Computed values

PBE+U predicts that ilmenite-type MnNiO3 in R-3 (-0.8% biaxial strain in the (11-20) plane) has a net magnetic moment μ of 0.2 μB per atom. In experiments on unstrained MnNiO3 (R-3), the saturation moment per atom is 0.088 μB (298 K, room temperature, not ground state). PBEsol gives TaWCr2P4 in Amm2 an E_form of -0.6 eV/atom. r²SCAN gives B-Nb2O5 in C2/c a mean bond length between the Nb site and its 6 nearest neighbours of 2.012 Å. PBE predicts that a sheet of PbSe (-1.2% biaxial strain in its plane) has an electron affinity (EA) of 3.2 eV. SevenNet-l3i5 (machine-learned potential) gives Pb2SnNbO6 in P4/mmm (remark: without LO-TO splitting) a highest optical phonon frequency at Γ of 599 1/cm. GLLB-SC gives a sheet of Sn2Ge2Se5S3 (-1.2% biaxial strain in its plane) a computed lowest direct band-gap energy E_dir of 0.822 eV. PBE gives Nb2ZrGeO8 in Pmm2 a mean density of states in a window of roughly ±0.4 eV centred on E_F of 0.407 states/eV per atom. PBE predicts that TiSiO4 (titanium orthosilicate) in I41md has a density of 4.143 g/cm³, an average nearest-neighbor distance of 1.803 Å, a lattice parameter along the a axis of 6.246 Å, a c-axis lattice parameter of 5.753 Å and a mean bond length between the Ti site and its 6 nearest neighbours of 1.957 Å. PBE gives ordered W0.125Mo0.875 in P2/m a mean density of states in a window of roughly ±0.2 eV centred on E_F of 0.633 states/eV per atom. PBEsol predicts that ordered NiGe0.5Si0.5 in P21 ((001) plane strained biaxially by +1%, remaining dimensions unchanged) has an average nearest-neighbor distance of 2.374 Å, a shortest Si nearest-neighbour distance of 2.345 Å and a maximum distance from Si to its first-shell neighbors of 2.906 Å. MACE-MPA-0 (machine-learned potential) gives Co4InGe3 in R3 a minimum optical phonon frequency ω_min at the Γ point (imaginary modes negative) of 105.8 1/cm. PET-MAD-S 1.6 (machine-learned potential) gives CsTlIBr in P4/mmm a V/N of 48 Å^3/atom.